[HISS] V_Ga near the Al2SiO5/GaN(0001) interface, 1.5 Å into the GaN from interface 2, the N face, (000-1), of GaN against Al2SiO5, at a site bonded to 4 N (remark: one site in one model; shallow levels aren't counted; the defect moves or rebonds away from this site; includes a wider rearrangement of the stack): preferred charge state in the p-type limit (Fermi level at the GaN VBM) = 4 e, most stable defect charge when the Fermi energy is at the bottom of the GaN conduction band = -3 e
[r2SCAN] aluminum arsenide (AlAs), (H_{i} + H_{i}) complex, charge 0, nearly D2d symmetry, local vibrational mode: the highest of 3, mainly a stretch of H-H: Δω_harm (H → D at both defect H atoms) = -1155.6 cm^-1, harmonic isotopic frequency ratio ω_H/ωD (D substituted at both H sites of the defect) = 1.414
[LDA] monoclinic (P21/c) Hf0.5Zr0.5O2 with La on 3.12% and Gd on 3.12% of cation sites and compensating vacancies on 1.56% of O sites, stress-free, one quasi-random Hf15Zr15LaGdO63 cell (remark: not checked against measurements): energy referenced to the polar Pca21 structure = -22.7 meV per formula unit
[rev-vdW-DF2] I* on Ru(0001) with 6.9 pre-adsorbed Cl* per nm², 1.02 nm² cell: net charge of the adsorbed species by Bader analysis = -0.09 e, work function shift upon adsorption = -0.17 eV, upper end of the adsorbate's harmonic vibrational spectrum = 131 cm^-1
[r2SCAN] anatase (TiO2), (H_{i} + V_{O}) complex, charge +1, C2v symmetry, local vibrational mode: the 2nd highest of 2 (remark: the H fills the vacancy): mode kinetic energy fraction on the defect H = 0.89, KE(O)/KE(mode) for O at 2.38 Å from defect H (higher ratio of 2 such atoms) = 0.03, kinetic energy distribution (KED) fraction for the more weakly contributing of 2 O atoms located 2.38 Å from the defect H = 0.02, angle of the mode eigenvector to the crystallographic c axis at the defect's hydrogen atom = 1 deg
[PBEsol] Mg_6 cluster on the clean TiN(100) surface, lowest form found, unreacted with the surface (remark: the same calculation in r2SCAN+rVV10 missed its lab check; a larger cell may hold a lower, longer shape): average adatom–adatom binding energy per atom of the cluster, isolated-adatom reference (positive = attractive) = 0.64 eV, detachment energy of one atom to an isolated adatom = 0.74 eV, formation energy per atom relative to the bulk metal = 0.36 eV, Eb = (E_slab + n E_atom − E_cluster/slab)/n = 1.35 eV, fragmentation energy into adsorbed clusters of 4 and 2 atoms = 0.81 eV, fragmentation energy into adsorbed clusters of 3 and 3 atoms = 1.14 eV
[r2SCAN+rVV10 + harmonic transition-state theory on rescaled r2SCAN geometries and vibrations] cubic intermetallic RuTi (#221), nitrogen diffusing interstitially, under 1 bar each of NH3 and H2, as if the solution stayed dilute and no compound formed (remark: not checked against measurements; beyond the dilute limit, so only a formal value): log₁₀[Φ/(atoms m⁻¹ s⁻¹)] at 400 °C = 5.8, log₁₀[Φ/(atoms m⁻¹ s⁻¹)] at 800 °C = 12.8
[r2SCAN] monoclinic ZrO2 (P21/c), Ga on Zr's site next to Nb on Zr's site, in its lowest form at each charge (remark: not checked against measurements): defect relaxation volume for q = 0 = -5.6 Å3, rate of change of formation energy with (001) in-plane biaxial tensile strain at charge 0 = 213 meV/%, strain coefficient of the formation energy for uniaxial stress along [100], tension positive, charge state q = 0 = 39 meV/%
[PBEsol] α-cristobalite SiO2(101) surface with 4.9 single silanol groups per nm², band of the Si-O stretch of OH bonded to Si (mixed with the motion of the slab's own bonds; the lower in wavenumber of 2 such; 2 modes per cell) at the reacting site after the step O-H* + SiMe3(NC4H8) → O-SiMe2(NC4H8)* + CH4, 1.6 nm² cell (remark: the product may have lower forms): avg. bond length (stretching bonds) = 1.639 Å
[RPBE] oxygen vacancy near the a-HfO2/a-SiO2 interface (model 2), 2.6 Å into the amorphous HfO2 from interface 1, total charge 0, reaction: the O vacancy + H2 → 2 H on its cations (remark: one path at one site in one model; not checked against measurements): forward activation energy = 0.56 eV
[optB88-vdW on rev-vdW-DF2 geometries] bare rutile GeO2(110), ordered monolayer of the amine C10H6F17N (R-NH2 → RNH2*, R = 1H,1H,2H,2H-perfluorodecyl), 3.74 molecules per nm², 2 per cell (remark: not checked against measurements; sensitive to the slab's thickness): reaction energy per molecule relative to the uncoated surface and gas-phase molecules (negative = favorable) = -2.68 eV
[transition-state theory on PBEsol] Ir/Al(111) (single adatom, 1.5% biaxial tensile strain) (remark: not checked against measurements; the adatom is metastable, as it's lower once it enters or rearranges the surface; it's partly embedded in the top layer; the prefactor is assumed, and may be tenfold off): hop frequency per pathway in the easiest direction at 25 °C = 50000 s⁻¹, hop frequency per pathway in the easiest direction at 100 °C = 2.6e+06 s⁻¹, hop frequency per pathway in the easiest direction at 250 °C = 2.6e+08 s⁻¹, hop frequency per pathway in the easiest direction at 400 °C = 3.6e+09 s⁻¹
[PBEsol on rescaled r2SCAN geometries] TiB2 (P6/mmm), N trapped at a vacancy of B, N next to 3 B, including the vacancy's formation, N taken from N2 gas, removed B referred to the pure element (remark: not checked against measurements): heat of solution without zero-point correction = 2.54 eV, solution energy including r2SCAN zero-point energy = 2.55 eV
[r2SCAN-D4//ωB97X-D3(BJ)] gas-phase reaction Ru(dmbd)(CO)2 + C6H5OH → RuH(OC6H5)(dmbd)(CO)2, second reactant: a molecular model of a phenolic hydroxyl; surface modeled: an oxidised carbon mask, or a resist; dmbd: 2,3-dimethylbutadiene (remark: not checked against measurements): ΔHr(T = 298 K) = -37.8 kJ mol⁻¹
[LAK on r2SCAN geometries] amorphous indium gallium oxide with an atomic In:Ga ratio of 1:5, In atom (bonded to 6 O; 3.46 Å from the defect) at interstitial H (charge +1; as a hydroxyl; nearest metals Ga at 2.4 Å, Ga at 2.5 Å, Ga at 2.6 Å, Ga at 3.0 Å and Ga at 3.4 Å) (remark: such values missed their lab check, which had only other elements; a learned potential made the glass): C_Q(¹¹⁵In) = 187 MHz
[r2SCAN] substitutionally Ce-doped MgZnO2 (Pmc21), Ce_Zn on 3.12% of the Zn sites, 6.6×10²⁰ cm⁻³, ordered alloy, periodic array of neutral dopants, at the undoped r2SCAN lattice, no spin-orbit coupling (remark: not checked against measurements; its carriers are neither clearly free nor bound): mean energy of the second-lowest minority-spin Ce f level in the conduction band (above the valence band edge) = 5.82 eV, bottom of the second-lowest minority-spin Ce f level in the conduction band (above the valence band edge) = 5.6 eV, top of the second-lowest minority-spin Ce f level in the conduction band (above the valence band edge) = 6.49 eV, filling of the second-lowest minority-spin Ce f level in the conduction band = 0.0 %, share on Ce of the second-lowest minority-spin Ce f level in the conduction band = 50 %